First-principles data

the first transition state in the aqueous cleavage of the Y-O bond of Y(OH)2(H2O)-OY(OH)2(H2O) (a cluster model of Y2O3) by HF, 3 further explicit waters, etchant at 1 mol/L, a path on which the metal first binds the new group; at this point: Y-F forms | B3LYP-D4/C-PCM | length of the Y–O bond to the leaving group 2.251 Å | imaginary frequency (absolute value) 101 1/cm | bond-forming Y–F distance 3.026 Å | angle of the bond being formed to the leaving-group bond 73 deg
first intermediate in the cleavage of the Y–O bond of the Y$_{2}$O$_{3}$ cluster model YF$_{2}$(H$_{2}$O)-OY(OH)$_{2}$(H$_{2}$O) by HF in aqueous solution, 3 further explicit waters, etchant at 1 mol/L, a path on which the metal first binds the new group; at this point: with the bond whole and a new group other than water on the metal | B3LYP-D4/C-PCM | length of the Y–O bond to the leaving group 2.242 Å
gaseous YO⁺, singlet, cation of: yttrium monoxide | ωB97X-D3(BJ) | R_Y–O 1.737 Å
gaseous Y(OMe)2⁻, singlet, anion of: dimethoxoyttrium | ωB97X-D3(BJ) | center-to-ligand Y-O separation 2.040 Å | angle subtended at Y by two O atoms 119 deg
first intermediate in the aqueous cleavage of the Y-O bond of Y(OH)2(H2O)-OSi(OH)3 (a cluster model of a silicate of Y) by HF, 3 further explicit waters, etchant at 1 mol/L, a path on which the metal first binds the new group; at this point: with the bond whole and a new group other than water on the metal | B3LYP-D4/C-PCM | length of the Y–O bond to the leaving group 2.222 Å | Y-F bond length (entering group) 2.110 Å | bond angle between the newly attached and departing groups 103 deg
second intermediate in the aqueous cleavage of the Y-O bond of YF2(H2O)-OY(OH)2(H2O) (a cluster model of Y2O3) by F⁻, 3 further explicit waters, etchant at 1 mol/L, a path on which the metal first binds the new group; at this point: with the bond whole and a new group other than water on the metal | B3LYP-D4/C-PCM | length of the Y–O bond to the leaving group 2.549 Å